Computed values

Task: estimate the r2SCAN-D4//ωB97X-D3(BJ) result for gaseous PdOBr⁻ (triplet, anion of: bromooxopalladium) (remark: the singlet is spin-contaminated, so the true gap is probably about twice this).
Answer: triplet-to-singlet electronic energy change 0.61 eV